Simulation summary

A bromine substitutional on sulfur (BrS) in InSc2S (R-3m, #166) (1 out of 7) was studied in HSEsol, where its D(E) averaged from about 0.4 eV below to about 0.4 eV above EF equals 0.377 states/eV per atom.
Ta substituting for In in Pd3In (Pm-3m) (1 in 8) was studied in rev-vdW-DF2, where its D(E) averaged from about 0.4 eV below to about 0.4 eV above EF equals 0.636 states/eV per atom.
IrCa6Sr2 (Fm-3m, #225) was studied in DFT (r2SCAN), where its D(E) averaged from about 0.4 eV below to about 0.4 eV above EF equals 0.867 states/eV per atom.
Within r2SCAN-L, a neutral Si-on-Ti antisite in ZrTiSi (P31m) (27-atom cell) is found to have a D(E) averaged from about 0.4 eV below to about 0.4 eV above EF of 0.662 states/eV per atom.
A silicon substitutional on arsenic (SiAs) in Pd7MgAs2Te2 (I4/mmm, #139) (1 out of 4) was studied in hybrid DFT (HSE06), where its D(E) averaged from about 0.4 eV below to about 0.4 eV above EF equals 0.330 states/eV per atom.
Within DFT (r2SCAN), Co7Ir5 (Pmm2, #25) is found to have a D(E) averaged from about 0.4 eV below to about 0.4 eV above EF of 0.884 states/eV per atom, an electron spin polarization in an energy window around EF of -35.80 % and a maximum site-projected spin moment of 2.065 Bohr magnetons.
A neutral aluminum-site vacancy (VAl) in Al2RhZr (P4/mmm, #123) (simulation box of 32 atoms) was studied in HISS+SOC, where its D(E) averaged from about 0.4 eV below to about 0.4 eV above EF equals 0.455 states/eV per atom.
BiAlLa6 (P4/mmm, #123) was studied in hybrid DFT (HSE06), where its D(E) averaged from about 0.4 eV below to about 0.4 eV above EF equals 1.009 states/eV per atom.
Within DFT (r2SCAN), Pt3Nb (P2_1/m, #11) is found to have a D(E) averaged from about 0.4 eV below to about 0.4 eV above EF of 0.470 states/eV per atom.
Within SOGGA11, a bromine substitutional on selenium (BrSe) (6-fold site) in Nb3Se4 (P6_3/m, #176) (1 out of 24) is found to have a D(E) averaged from about 0.4 eV below to about 0.4 eV above EF of 0.425 states/eV per atom.
TiTa3Mg4N8 (R-3m, #166) was studied in r2SCAN+SOC, where its D(E) averaged from about 0.4 eV below to about 0.4 eV above EF equals 0.273 states/eV per atom.
Within DFT (PBEsol), Pb2Pu (I4_1/amd, #141) is found to have a D(E) averaged from about 0.4 eV below to about 0.4 eV above EF of 2.347 states/eV per atom, an electron spin polarization in an energy window around EF of 76.49 % and a maximum site-projected spin moment of 5.211 Bohr magnetons.
An antimony substitutional on molybdenum (SbMo) in MoP (P3m1, #156) (1 out of 18) was studied in r2SCAN+SOC, where its D(E) averaged from about 0.4 eV below to about 0.4 eV above EF equals 0.400 states/eV per atom.
Within MS0, a neutral titanium-site vacancy (VTi) (site 2 of 2) in BiTi4N2S (P-6m2, #187) (simulation box of 32 atoms) is found to have a D(E) averaged from about 0.4 eV below to about 0.4 eV above EF of 0.507 states/eV per atom.
A neutral copper-on-germanium antisite (CuGe) in Cu5Ge (Cmmm, #65) (simulation box of 36 atoms) was studied in v2-sregTM, where its D(E) averaged from about 0.4 eV below to about 0.4 eV above EF equals 0.321 states/eV per atom.
Within DFT (PBEsol), a tin substitutional on indium (SnIn) in InCo2Ta (Fm-3m, #225) (x_Sn = 12.5%) is found to have a D(E) averaged from about 0.4 eV below to about 0.4 eV above EF of 0.606 states/eV per atom, an electron spin polarization in an energy window around EF of -25.07 %, a total spin moment ms of the cell of 16.29 Bohr magnetons and a maximum site-projected spin moment of 1.022 Bohr magnetons.
A neutral molybdenum-site vacancy (VMo) in Pd5Mo (Cmmm, #65) (simulation box of 36 atoms) was studied in hybrid DFT (HSE06), where its D(E) averaged from about 0.4 eV below to about 0.4 eV above EF equals 0.616 states/eV per atom.
Fe substituting for Cu in Mg6Pd2Cu (P-3m1) (1 in 4) was studied in r2SCAN+rVV10, where its D(E) averaged from about 0.4 eV below to about 0.4 eV above EF equals 0.350 states/eV per atom, its electron spin polarization in an energy window around EF equals -9.44 %, its total spin moment ms of the cell equals 2.747 Bohr magnetons and its maximum site-projected spin moment equals 2.960 Bohr magnetons.
Al2ZnPdAg8 (I4mm, #107) (well-separated dopants) was studied in DFT (PBEsol), where its D(E) averaged from about 0.4 eV below to about 0.4 eV above EF equals 0.312 states/eV per atom.
Within r2SCAN+D3(BJ), a neutral sulfur-site vacancy (VS) (site 2 of 3) in ordered PtS0.75Te1.25 (P3m1, #156) (simulation box of 36 atoms) is found to have a D(E) averaged from about 0.4 eV below to about 0.4 eV above EF of 0.365 states/eV per atom.
Within SOGGA, W2C (P-31m) is found to have a D(E) averaged from about 0.4 eV below to about 0.4 eV above EF of 0.541 states/eV per atom.
InPd4Sr2As3 (C222, #21) was studied in r2SCAN+rVV10, where its D(E) averaged from about 0.4 eV below to about 0.4 eV above EF equals 0.513 states/eV per atom.
Within MS1, ZnLaSi (P6_3/mmc, #194) is found to have a D(E) averaged from about 0.4 eV below to about 0.4 eV above EF of 0.577 states/eV per atom.
A neutral Rh vacancy in Zr4RuRh (P4/mmm) (24-atom cell) was studied in DFT (r2SCAN), where its D(E) averaged from about 0.4 eV below to about 0.4 eV above EF equals 0.806 states/eV per atom.